DFT results

Task: estimate the r²SCAN result for Lu3ZrN4 in No. 12.
Answer: bulk modulus B0 208 GPa

Q: What does r²SCAN+U give for BaMoO3 in No. 123?
A: The maximum local magnetic moment is 1.04 Bohr magnetons, the saturation magnetic polarisation Js is 0.00 T and the energy advantage of parallel spin alignment over the best alternative arrangement is -134 meV per magnetic atom.

Q: What does r²SCAN give for W5Ir2B14 in P21/m?
A: The E_f is -0.3 eV per atom.

Task: estimate the r²SCAN+rVV10 result for LiSc2HfO2N2 in No. 166.
Answer: absolute reflectance anisotropy between polarizations at 633 nm 27 points

Q: What does r²SCAN+rVV10 give for the (10-14) surface of TlNbI6 in R3?
A: The γ_surf is 0.2 J m⁻².

Q: What does r²SCAN give for the (101) In2Ga2AsP3 surface in No. 5?
A: The γ_surf is 0.7 J m⁻².

Task: estimate the r²SCAN+rVV10 result for the (10-13) NaIrSe2 surface in No. 164.
Answer: γ_surf 0.8 J m⁻²

Task: estimate the r²SCANh result for ScMg3Al5C6 in No. 157.
Answer: computed minimum direct energy gap 2.81 eV, mass per unit volume 3.03 g/cm^3 and E_hull (compound itself excluded from the hull) 134 meV per atom

Task: estimate the r²SCAN result for the (210) surface of NH4WO3 in P-4m2.
Answer: γ_surf 0.9 J m⁻²

Q: What does r²SCAN give for CaDy3Ni6P6O2 in P4mm?
A: The mass per unit volume is 7.05 g/cm^3, the E_hull (compound itself excluded from the hull) is 35 meV per atom and the density of states at the Fermi level is 0.37 per eV per atom.

Task: estimate the HSE result for CdTi3O7 in No. 9.
Answer: net spin moment 0.0 μ_B/atom

Q: What does HSE give for Rb11Bi5O12 in No. 8?
A: The computed energy gap is 2.0 eV.

Q: What does HSE give for Cs2Pb2O3 in R-3m?
A: The computed energy gap is 2.1 eV.

Task: estimate the r²SCAN result for the (100) Sc4SbTe3 surface in No. 221.
Answer: γ_surf 0.4 J m⁻²

Task: estimate the r²SCAN result for LiHoMgWN4 in No. 7.
Answer: hydrostatic piezoelectric coefficient dh 41.9 pC/N, largest shear component of the piezoelectric tensor dij 196.5 pC/N and k²_max (thickness-shear mode) 65.9 %

Q: What does HSE give for BaGd2O4 in No. 62?
A: The computed energy gap is 4.7 eV.